We ran PBEsol+SOC on Fe2Pd (Fd-3m) and found that its density of states within about 0.2 eV of the Fermi level is 0.747 states/eV per atom, its largest spin moment on one atom is 2.240 μB and its largest orbital moment on one atom, in size is 0.034 μB.
When Sr2Ir2InSi (P4mm, tetragonal) is calculated with HSEsol+SOC, the volume is 23.7 Å³/atom.
We ran r2SCAN+D3(BJ)-ATM on Sr2ScTaO6 (R-3, rhombohedral) and found that its static permittivity is 38.2.
We ran HSE06 on CaZnO2 (Cmcm, orthorhombic) and found that its theoretical smallest direct gap is 3.885 eV.